rVV10 run on C2H2N2S [Pnma, #62] (remark: without LO-TO splitting) finished: highest zone-center phonon = 3353 cm⁻¹